First-principles data

glassy LaAlO3, reaction La-O + CH3OH → La-OCH3 + H-O of one molecule with one La-O bond, at one 2.33 Å bond picked as typical, with the attacked La bonded to 7 O, and the leaving O to 1 Al and 2 La at angles of 98° and 131° to the bond by r2SCAN on r2SCAN+rVV10 geometries (remark: not checked against measurements; a learned potential made the glass; other bonds change too; the search is unsure in glasses with a metal; includes a lasting rearrangement of the glass) -> encounter complex energy relative to the infinitely separated molecule and glass 1.38 eV